Computed values

amorphous phase of In-Ga-Zn-O with 4:1:1 cation stoichiometry, In atom (with a share of the trapped electrons; neighbours O at 2.10, 2.16, 2.21 and 2.27 Å; nearest metal Ga at 2.73 Å; 1.8 Å from the defect) at an O vacancy (charge 0; the missing O was bonded to 2 In and 1 Ga; nearest metals Ga at 1.6 Å, In at 1.8 Å, In at 2.5 Å, In at 3.3 Å and In at 3.5 Å) by r²SCAN (remark: such values missed their lab check, which had only other elements; a learned potential made the glass) → QCC C_Q for In-115 157 MHz, quadrupole asymmetry parameter η 0.73